First-principles data

1. ScLuY2S6 (C2/m): optPBE-vdW V/N 21.7 Å^3/atom
2. ScTlGeBr6 (P312): PBEsol V/N 33.1 Å^3/atom
3. Bi3Pd4 (I4/mmm): PBEsol V/N 19.6 Å^3/atom
4. Ta4InSnC2 (Amm2): PBEsol V/N 15.3 Å^3/atom